Simulation summary

crystal & space group & case & theory & result & expt. \\
\hline
CrVF5 & C2/c & - & r2SCAN+U & spin polarisation of a current along its best direction 0.0 %; largest altermagnetic splitting 0.00 eV; mean altermagnetic splitting 0.000 eV; lead of the best altermagnetic order over the best other -6.2 meV per magnetic atom & - \\
ReSr2LiN4 & P21/m, no. 11 & - & HSE06 hybrid DFT & calculated least direct gap 2.86 eV & - \\
ScPS & P4/nmm, no. 129 & - & r2SCAN meta-GGA & density 3.59 g/cm³; energy above competing phases 45 meV/atom; cohesive energy 5.01 eV/atom; states at Fermi level 0.09 per eV per atom & - \\
Li2PdSb2 & P21/c & - & r2SCAN+rVV10 & magnetic moment 0.00 μB per atom & - \\
iodine(III) chloride & P-1, no. 2 & - & r2SCAN+D4 & density 3.17 g/cm³; energy above competing phases -76 meV/atom & density 3117 kg/m³ (288 K) \\
NbTiC2 & R-3m, no. 166 & (01-18) surface plane & r2SCAN meta-GGA & work function 3.76 eV & - \\
corundum-type Nb2Mg4O9 & - & - & r2SCAN meta-GGA & density 4.39 g/cm³; energy above competing phases -16 meV/atom; cohesive energy 6.02 eV/atom & - \\
WB & Pnma & - & DFT (PBE) & formation energy -0.34 eV per atom & WB (α, tetragonal Bg α-MoB-type, I41/amd): formation enthalpy -63 kJ/mol, or -0.326 eV/atom (298 K) \\